Computed values

Task: estimate the r2SCAN+rVV10 result for the ligand transfer O* + SiF4 → O-SiF3* + F*, which hands F to a top Al atom (originally bonded to 3 O) on bare α-Al2O3(0001) (1.37 nm² cell).
Answer: ZPE correction to the adsorption energy before reaction 0.03 eV and zero-point contribution to the reaction energy, referenced to the separated reactants and taken to the product 0.01 eV

Q: What does HSE06 (partly with r2SCAN force constants) + T-matrix and Boltzmann transport give for interstitial Fe ($\mathrm{Fe_{i}}$) in diamond-cubic germanium (#227) (charge +1, 3 unpaired electrons, no free-carrier scattering, 1e20 defects/cm³) (remark: the same calculation in r2SCAN missed its lab check on dopants that give free carriers; leaves out scattering by the defect's spin or reorientation; rough, as its electronic state depends on the k-points; rough, as an atom is too loosely held to be harmonic)?
A: The k$_L$ (T = 300 K, boundary scattering length 20 nm) is 7.00 W m⁻¹ K⁻¹, the k$_L$ (T = 300 K, boundary scattering length 100 nm) is 13.4 W m⁻¹ K⁻¹ and the k$_L$ (T = 300 K, boundary scattering length 1000 nm) is 21.3 W m⁻¹ K⁻¹.